Computed values

compound; space group; method; lattice constant a [Å]; lattice constant b [Å]; lattice constant c [Å]; density [g/cm³]; mean distance to the nearest neighbour [Å]; shortest distance from Te to its first shell of neighbours [Å]
GeBi2S2Te2; Imm2; r²SCAN; 5.729; 6.158; 12.12; 6.291; 2.651; 2.850